DFT results

[r²SCAN] NaV3N4 in P-3m1, (01-13) surface: E_surf = 0.97 J m⁻²
[HSE] KCuSc2S4 in Cmcm: formation energy = -1.71 eV per atom
[r2SCAN+rVV10] SbTe5 in C2221: magnetic moment per atom = 0.00 Bohr magnetons per atom
[r²SCAN] Cu5ZnGa2 in Pmm2: shear modulus G = 52 GPa, modulus of elasticity = 139 GPa
[r²SCAN] tetragonal Na₂HgGeS₄ in I4̄: crystal density = 3.70 g cm⁻³, decomposition energy (negative if stable) = 22 meV/atom, atomization energy per atom = 3.08 eV per atom
[r²SCAN] rhombohedral Ti₁₆Ru₁₅Sb in R3m: magnetic moment per atom = 0.00 Bohr magnetons per atom
[r2SCAN+rVV10] Ce4Si3 in I-43d: formation energy = -0.65 eV per atom
[r²SCAN] BiSc3Ti5O16 in C2/m: formation energy = -3.24 eV per atom
[HSE] monoclinic Li₁₂Nb₂Sb₂O₁₅(O₂) in Cm: volume = 9.4 Å^3/atom
[HSE] monoclinic Al₂TiO₅ in P2/m: calculated direct band gap = 4.14 eV
[r²SCAN] LiPbGaF6 in P-31c: shear modulus G = 26 GPa, modulus of elasticity = 69 GPa
[r2SCAN+rVV10] Sn4Se3S5 in R3m: B0 = 45 GPa
[r²SCAN] orthorhombic NiCd in Cmcm: B0 = 118 GPa
[r2SCAN+rVV10] rhombohedral GaAlS₃ in R3m: energy of exfoliation = 24.5 meV Å⁻²
[r²SCAN] HfTi5Bi2 in P4/mmm: formation energy = -0.12 eV per atom
[r2SCAN+rVV10, against HSE06's band edges] monoclinic KNaSb₂S₄ in C2, Sn replacing Sb: acceptor CTL w.r.t. VBM = 0.62 eV, deepest defect level measured from the nearest band edge = 0.62 eV